Calculated properties

We ran r2SCAN+rVV10 with HSE06 band edges on the face-centered cubic Au (110)/monoclinic AlWO4 (20-1) interface (remark: this method failed a lab check: a barrier's change between two metals on one substrate) and found that its Φ_Bn is 0.331 eV and its Φ_Bp is 2.00 eV.